With r2SCAN+rVV10, we obtain for LiMgSb (P63mc) a bulk modulus of 35 GPa.
Calculations on hexagonal Ti₆BAs₂ (P6̄2m, hexagonal) with r2SCAN meta-GGA yield a bulk modulus of 156 GPa.